DFT results

Q: What does DFT (PBEsol) give for a neutral oxygen-site vacancy in Ir$_2$InO$_6$ (iridium indium oxide) (space group P$\bar{3}$1m) (27-atom simulation cell)?
A: The electronic DOS in a window of about ±0.4 eV centered on the Fermi energy is 0.550 states/eV per atom, the net spin magnetization integrated over the cell is 0.000 Bohr magnetons and the max. atomic spin moment m$_s$ is 0.000 Bohr magnetons.

Task: estimate the HSE06 hybrid DFT result for zirconium on the titanium site (14-fold site) in Ti$_5$Si$_4$ (titanium silicide) (space group P4$_1$2$_1$2) (substitution level 1/20).
Answer: electronic DOS in a window of about ±0.4 eV centered on the Fermi energy 0.452 states/eV per atom

Q: What does AM05 give for B2 NiAl?
A: The electronic DOS in a window of about ±0.4 eV centered on the Fermi energy is 0.447 states/eV per atom.

Task: estimate the HSE06 hybrid DFT result for zirconium on the yttrium site (14-fold site) in Y$_6$NiIn$_2$ intermetallic (space group P$\bar{6}$2m) (substitution level 1/18).
Answer: electronic DOS in a window of about ±0.4 eV centered on the Fermi energy 0.927 states/eV per atom

Q: What does optPBE-vdW give for Bi substituting for Sb in Zr5Al2Sb (space group Fmmm) (1 in 4)?
A: The electronic DOS in a window of about ±0.4 eV centered on the Fermi energy is 1.154 states/eV per atom.

Task: estimate the r²SCAN+rVV10 result for a neutral sulfur-site vacancy in Ti$_3$CoS$_6$ (titanium cobalt sulfide) (space group R$\bar{3}$) (30-atom simulation cell).
Answer: electronic DOS in a window of about ±0.4 eV centered on the Fermi energy 0.575 states/eV per atom

Task: estimate the r2SCAN meta-GGA result for Pt$_3$Ni$_5$Ge$_3$Si$_5$ (space group Cm).
Answer: electronic DOS in a window of about ±0.4 eV centered on the Fermi energy 0.302 states/eV per atom

Q: What does optPBE-vdW give for neutral antisite iridium on the gallium sublattice (site 1 of 2) in FeIr$_4$ZnGa$_2$ intermetallic (space group P4/mmm) (32-atom simulation cell)?
A: The electronic DOS in a window of about ±0.4 eV centered on the Fermi energy is 0.477 states/eV per atom, the spin polarisation of the electronic states near the Fermi level is -5.37 %, the net spin magnetization integrated over the cell is 15.99 Bohr magnetons and the max. atomic spin moment m$_s$ is 3.095 Bohr magnetons.

Q: What does rev-vdW-DF2 give for silver on the indium site in HfPd$_2$In intermetallic (space group P4/mmm) (doped with 25% silver, biaxially strained by +1.6% in the ordered crystal's own (001) plane)?
A: The electronic DOS in a window of about ±0.4 eV centered on the Fermi energy is 0.579 states/eV per atom.

Task: estimate the HSE06 hybrid DFT result for a neutral scandium-site vacancy (5-fold site) in Sc$_7$As$_2$Te$_2$ (space group Imm2) (33-atom simulation cell) (remark: doubtful: the average over energy may be far from the value at the Fermi level itself, and can even change the other way).
Answer: electronic DOS in a window of about ±0.4 eV centered on the Fermi energy 0.578 states/eV per atom

Task: estimate the rMS-RPBEl result for a neutral interstitial oxygen atom in Hf$_5$Si$_4$ (hafnium silicide) (space group P$\bar{3}$1m) (54-atom simulation cell).
Answer: electronic DOS in a window of about ±0.4 eV centered on the Fermi energy 0.431 states/eV per atom

Q: What does HSEsol give for neutral antisite molybdenum on the titanium sublattice (site 3 of 3) in Ti$_5$MoZn$_4$ intermetallic (space group P4/mmm) (40-atom simulation cell)?
A: The electronic DOS in a window of about ±0.4 eV centered on the Fermi energy is 0.495 states/eV per atom.

Task: estimate the AM05 result for MnFe$_3$Ni$_2$ intermetallic (space group P4mm).
Answer: electronic DOS in a window of about ±0.4 eV centered on the Fermi energy 1.213 states/eV per atom, spin polarisation of the electronic states near the Fermi level -39.42 % and max. atomic spin moment m$_s$ 3.051 Bohr magnetons

Q: What does HSE06 hybrid DFT give for aluminum on the boron site in Mo$_2$FeB$_2$ (molybdenum iron boride) (space group P4/mbm) (substitution level 1/12)?
A: The electronic DOS in a window of about ±0.4 eV centered on the Fermi energy is 0.374 states/eV per atom, the spin polarisation of the electronic states near the Fermi level is 18.34 %, the net spin magnetization integrated over the cell is 17.8 Bohr magnetons and the max. atomic spin moment m$_s$ is 2.924 Bohr magnetons.

Task: estimate the DFT-LDA result for Y$_6$NiSb$_2$ (yttrium nickel antimonide) (space group P$\bar{6}$2m).
Answer: electronic DOS in a window of about ±0.4 eV centered on the Fermi energy 1.222 states/eV per atom and max. atomic spin moment m$_s$ 0.000 Bohr magnetons

Q: What does r2SCAN meta-GGA give for a neutral gold-site vacancy (site 3 of 3) in Hf$_3$Au$_5$ intermetallic (space group P4/mmm) (32-atom simulation cell)?
A: The electronic DOS in a window of about ±0.4 eV centered on the Fermi energy is 0.506 states/eV per atom.

Task: estimate the DFT (PBEsol) result for a neutral tin-site vacancy in La$_5$Sn$_3$Cl (lanthanum tin chloride) (space group P6$_3$/mcm) (36-atom simulation cell) (remark: doubtful: the average over energy may be far from the value at the Fermi level itself, and can even change the other way).
Answer: electronic DOS in a window of about ±0.4 eV centered on the Fermi energy 0.908 states/eV per atom

Q: What does r2SCAN meta-GGA give for a neutral Al-on-Ti antisite (site 5 of 6) in Ti6Cu5Al (space group P4mm) (48-atom cell)?
A: The electronic DOS in a window of about ±0.4 eV centered on the Fermi energy is 0.526 states/eV per atom.

Task: estimate the DFT (PBEsol) result for La4Y6PdPt3 (space group P1).
Answer: electronic DOS in a window of about ±0.4 eV centered on the Fermi energy 1.135 states/eV per atom and formation energy referenced to the C2/m phases of La$_2$Y$_3$Pt$_2$ and La$_2$Y$_3$Pd$_2$ -0.374 meV atom⁻¹

Q: What does HSE06 hybrid DFT give for neutral antisite gallium on the scandium sublattice (next to 3 N) in Sc$_4$Ga$_2$CN (space group P$\bar{3}$m1) (32-atom simulation cell)?
A: The electronic DOS in a window of about ±0.4 eV centered on the Fermi energy is 0.269 states/eV per atom.

Q: What does r2SCAN meta-GGA give for Ag substituting for Pd (site 2 of 4) in V2Pd9Ni (space group P4/mmm) (1 in 36)?
A: The electronic DOS in a window of about ±0.4 eV centered on the Fermi energy is 0.945 states/eV per atom, the spin polarisation of the electronic states near the Fermi level is 21.40 %, the net spin magnetization integrated over the cell is 17.2 Bohr magnetons and the max. atomic spin moment m$_s$ is 1.594 Bohr magnetons.

Q: What does DFT (PBEsol) give for a neutral interstitial hydrogen atom in Ta$_6$CoSn$_2$ intermetallic (space group P31m) (27-atom simulation cell)?
A: The electronic DOS in a window of about ±0.4 eV centered on the Fermi energy is 0.646 states/eV per atom.

Task: estimate the r²SCAN+SOC result for Nb$_4$Pd$_8$TlInGa$_2$ (space group Fmmm).
Answer: electronic DOS in a window of about ±0.4 eV centered on the Fermi energy 0.629 states/eV per atom

Q: What does r²SCAN+D3(BJ) give for a neutral Se vacancy (next to 3 Sn) in TaSn3S4Se4 (space group P2/m) (24-atom cell)?
A: The electronic DOS in a window of about ±0.4 eV centered on the Fermi energy is 0.252 states/eV per atom.